formula  space group  system  method  remark  result
α-quartz SiO$_2$  -  N in an interstitial position, charge 0, spin 1/2, about C1 symmetry, nucleus: O with 2 Si at 1.60 to 1.61 Å, 2.65 Å from the atom with the most spin  hybrid DFT (HSE06)  -  ¹⁷O hyperfine coupling (A$_{xx}$ + A$_{yy}$ + A$_{zz}$)/3 -6.11 MHz; A$_{dip}$(¹⁷O) (A∥ = A$_{iso}$ + 2A_dip) -1.65 MHz; C$_Q$(¹⁷O) -5.70 MHz; quadrupole asymmetry parameter 0.12; integrated spin magnetization in the atom's Voronoi volume 0.008 electrons; atomic s spin population ρ$_s$ (PAW sphere) 0.001 electrons
monoclinic HfO$_2$  -  Mg incorporated on the Hf sublattice paired with an O vacancy, charge +1, spin 1/2, on the O site with 3 Hf at a mean 2.08 Å, about C1 symmetry, nucleus: O with 2 Hf at 2.00 to 2.10 Å and 1 Mg at 2.11 Å, 2.57 Å from the atom with the most spin  r²SCAN on HSE06 geometries  this charge is never the stable one; in a test radical the isotropic part was over 25% off the all-electron value  ¹⁷O hyperfine coupling (A$_{xx}$ + A$_{yy}$ + A$_{zz}$)/3 -24.1 MHz; A$_{dip}$(¹⁷O) (A∥ = A$_{iso}$ + 2A_dip) -17.6 MHz
alpha-Al$_2$O$_3$  -  Mg incorporated on the Al sublattice paired with H in an interstitial position, charge +1, spin 1/2, about C1 symmetry, nucleus: O with 4 Al at 1.87 to 2.03 Å, 2.46 Å from the atom with the most spin  hybrid DFT (HSE06)  this charge is never the stable one  ¹⁷O hyperfine coupling (A$_{xx}$ + A$_{yy}$ + A$_{zz}$)/3 -19.6 MHz; A$_{dip}$(¹⁷O) (A∥ = A$_{iso}$ + 2A_dip) -22.4 MHz; C$_Q$(¹⁷O) -0.95 MHz; quadrupole asymmetry parameter 0.79; integrated spin magnetization in the atom's Voronoi volume 0.127 electrons; atomic s spin population ρ$_s$ (PAW sphere) 0.003 electrons
bixbyite In$_2$O$_3$  -  Mn incorporated on the In sublattice, charge +1, spin 3/2, on the In site with 6 O at a mean 2.18 Å, about S6 symmetry, nucleus: O with 1 Mn at 1.96 Å and 3 In at 2.21 to 2.28 Å, 1.96 Å from the atom with the most spin, mean of 6 alike  hybrid DFT (HSE06)  -  ¹⁷O hyperfine coupling (A$_{xx}$ + A$_{yy}$ + A$_{zz}$)/3 0.20 MHz; A$_{dip}$(¹⁷O) (A∥ = A$_{iso}$ + 2A_dip) 3.62 MHz; C$_Q$(¹⁷O) -4.06 MHz; quadrupole asymmetry parameter 0.38; integrated spin magnetization in the atom's Voronoi volume -0.032 electrons; atomic s spin population ρ$_s$ (PAW sphere) -0.001 electrons
monoclinic Ga$_2$O$_3$  -  Fe incorporated on the Ga sublattice, charge 0, spin 5/2, on the Ga site with 6 O at a mean 2.00 Å, about Cs symmetry, nucleus: O with 2 Ga at 1.83 Å and 1 Fe at 1.96 Å, 1.96 Å from the atom with the most spin  DD-PBE0 on HSE06 geometries  -  ¹⁷O hyperfine coupling (A$_{xx}$ + A$_{yy}$ + A$_{zz}$)/3 -15.8 MHz; A$_{dip}$(¹⁷O) (A∥ = A$_{iso}$ + 2A_dip) -1.96 MHz; C$_Q$(¹⁷O) 5.88 MHz; integrated spin magnetization in the atom's Voronoi volume 0.107 electrons
HfZrO4  Pc  Ti on Hf's site, polar orthorhombic phase, Hf and Zr in alternate (001) planes, charge -2, spin 1, about C1 symmetry, nucleus: O with 2 Zr at 2.11 to 2.18 Å, 1 Hf at 2.18 Å and 1 Ti at 2.19 Å, 2.19 Å from the atom with the most spin  PBEsol on HSE06 geometries  -  ¹⁷O hyperfine coupling (A$_{xx}$ + A$_{yy}$ + A$_{zz}$)/3 2.19 MHz; A$_{dip}$(¹⁷O) (A∥ = A$_{iso}$ + 2A_dip) 0.69 MHz; C$_Q$(¹⁷O) -0.92 MHz; integrated spin magnetization in the atom's Voronoi volume 0.029 electrons
periclase (MgO)  -  Mg vacancy, charge -1, spin 1/2, about C4v symmetry, nucleus: O with 5 Mg at 2.14 to 2.22 Å, with the most spin  r²SCAN on HSE06 geometries  HSE06, which gave the structure, may spread the hole too far; in a test radical the isotropic part was over 25% off the all-electron value  ¹⁷O hyperfine coupling (A$_{xx}$ + A$_{yy}$ + A$_{zz}$)/3 -74.0 MHz; A$_{dip}$(¹⁷O) (A∥ = A$_{iso}$ + 2A_dip) -86.9 MHz
rutile (TiO$_2$)  -  Ti vacancy, charge -1, spin 1/2, about C1 symmetry, nucleus: O with 1 O at 1.30 Å and 2 Ti at 2.14 to 2.37 Å, 1.3 Å from the atom with the most spin  DD-PBE0 on HSE06 geometries  this charge is never the stable one; the state is in doubt  ¹⁷O hyperfine coupling (A$_{xx}$ + A$_{yy}$ + A$_{zz}$)/3 -28.7 MHz; A$_{dip}$(¹⁷O) (A∥ = A$_{iso}$ + 2A_dip) -68.2 MHz; C$_Q$(¹⁷O) -13.7 MHz; integrated spin magnetization in the atom's Voronoi volume 0.391 electrons
monoclinic ZrO2  P21/c  C on O's site, charge -1, spin 1/2, on the O site with 4 Zr at a mean 2.21 Å, about C1 symmetry, nucleus: O with 4 Zr at 2.14 to 2.28 Å, 2.68 Å from the atom with the most spin  r²SCAN on HSE06 geometries  this charge is never the stable one; in a test radical the isotropic part was over 25% off the all-electron value  ¹⁷O hyperfine coupling (A$_{xx}$ + A$_{yy}$ + A$_{zz}$)/3 -6.88 MHz; A$_{dip}$(¹⁷O) (A∥ = A$_{iso}$ + 2A_dip) -4.45 MHz
B4 ZnO  -  Si incorporated on the Zn sublattice paired with a Zn vacancy, charge +1, spin 1/2, about C1 symmetry, nucleus: O with 4 Zn at 1.96 to 1.99 Å, 3.01 Å from the atom with the most spin  hybrid DFT (HSE06)  -  ¹⁷O hyperfine coupling (A$_{xx}$ + A$_{yy}$ + A$_{zz}$)/3 -4.46 MHz; A$_{dip}$(¹⁷O) (A∥ = A$_{iso}$ + 2A_dip) -5.81 MHz; C$_Q$(¹⁷O) -0.58 MHz; quadrupole asymmetry parameter 0.54; integrated spin magnetization in the atom's Voronoi volume 0.031 electrons; atomic s spin population ρ$_s$ (PAW sphere) 0.001 electrons
antiferrodistortive SrTiO$_3$  -  Mg incorporated on the Ti sublattice, charge -1, spin 1/2, about C1 symmetry, nucleus: O with 1 Ti at 1.95 Å, 1 Mg at 2.10 Å and 2 Sr at 2.57 to 2.61 Å, with the most spin  PBEsol on HSE06 geometries  this charge is never the stable one; some of the distortion may be the host's own  ¹⁷O hyperfine coupling (A$_{xx}$ + A$_{yy}$ + A$_{zz}$)/3 -19.4 MHz; A$_{dip}$(¹⁷O) (A∥ = A$_{iso}$ + 2A_dip) -56.2 MHz; C$_Q$(¹⁷O) -6.10 MHz; integrated spin magnetization in the atom's Voronoi volume 0.378 electrons
HfSiO4  I41/amd  vacancy of O next to interstitial H, charge 0, spin 1/2, about Cs symmetry, nucleus: O with 1 Si at 1.62 Å and 2 Hf at 2.10 to 2.24 Å, 4.41 Å from the atom with the most spin, mean of 2 alike  DD-PBE0 on HSE06 geometries  this charge is never the stable one  ¹⁷O hyperfine coupling (A$_{xx}$ + A$_{yy}$ + A$_{zz}$)/3 -22.0 MHz; A$_{dip}$(¹⁷O) (A∥ = A$_{iso}$ + 2A_dip) -2.53 MHz; C$_Q$(¹⁷O) 2.62 MHz; integrated spin magnetization in the atom's Voronoi volume 0.017 electrons
InGaZnO4  P2/m  W on In's site next to a vacancy of Ga, Ga and Zn ordered in rows, charge +2, spin 1, on the In site with 6 O at a mean 2.19 Å, about C1 symmetry, nucleus: O with 1 Ga at 1.88 Å and 1 Zn at 1.98 Å, 3.6 Å from the atom with the most spin  PBEsol on HSE06 geometries  -  ¹⁷O hyperfine coupling (A$_{xx}$ + A$_{yy}$ + A$_{zz}$)/3 -11.1 MHz; A$_{dip}$(¹⁷O) (A∥ = A$_{iso}$ + 2A_dip) -40.4 MHz; C$_Q$(¹⁷O) -8.05 MHz; integrated spin magnetization in the atom's Voronoi volume 0.554 electrons
cubic Y2O3  Ia-3  interstitial O, charge -1, spin 1/2, about C1 symmetry, nucleus: O with 4 Y at 2.24 to 2.34 Å and 1 O at 2.29 Å, 2.29 Å from the atom with the most spin  DD-PBE0 on HSE06 geometries  this charge is never the stable one  ¹⁷O hyperfine coupling (A$_{xx}$ + A$_{yy}$ + A$_{zz}$)/3 -56.5 MHz; A$_{dip}$(¹⁷O) (A∥ = A$_{iso}$ + 2A_dip) -42.0 MHz; C$_Q$(¹⁷O) -3.76 MHz; integrated spin magnetization in the atom's Voronoi volume 0.255 electrons
α-quartz GeO$_2$  P3$_1$21  N incorporated on the O sublattice, charge +1, spin 1, about C1 symmetry, nucleus: O with 2 Ge at 1.73 to 1.76 Å, 2.65 Å from the atom with the most spin  DD-PBE0 on HSE06 geometries  a lower, rearranged state exists  ¹⁷O hyperfine coupling (A$_{xx}$ + A$_{yy}$ + A$_{zz}$)/3 -10.8 MHz; A$_{dip}$(¹⁷O) (A∥ = A$_{iso}$ + 2A_dip) -2.97 MHz; C$_Q$(¹⁷O) -7.52 MHz; integrated spin magnetization in the atom's Voronoi volume 0.034 electrons